Simulation summary

Compound, Symmetry, System, Theory, Remark, Result
Cs2O2Pt, "I4/mmm, #139", -, HSE06, -, computed minimum direct band gap 2.94 eV
PbLa3Sb4Se4S8, P1, (100) surface, RPBE, "on the S side of (100), O next to La, H to S", "E_ads(dissociated H2O, adjacent fragments, RPBE) -0.69 eV"
IrNNa2, "P3121, #152", -, r2SCAN, -, E_f -0.2 eV/atom
AcNiO3, "Pm-3m, #221", -, r2SCAN, -, crystal density 9.40 g/cc; decomposition energy ΔE_d (compound minus competing phases) -132 meV atom⁻¹; cohesive energy (E_coh) 5.82 eV/atom; electronic density of states at the Fermi level N(E_F) 0.11 per eV per atom
Ge3U5, "I4/mcm, #140", no spin, r2SCAN, -, crystal density 14.07 g/cc; cohesive energy (E_coh) 4.98 eV/atom; electronic density of states at the Fermi level N(E_F) 1.96 per eV per atom
SrAl2Si3S10, P4/mcc, -, r2SCAN+rVV10, -, surface energy weighted by Wulff facet area fractions 0.42 J m⁻²; Wulff shape flatness 1; elongation of the equilibrium morphology 2.69; formation energy of a 5-nanometer particle -1.039 eV/atom
AlGaN2, "Pmc21, #26", (110) surface, r2SCAN, -, surface energy σ 2.1 J m⁻²
BCsI4, "F-43m, #216", -, HSE06, -, computed minimum direct band gap 3.07 eV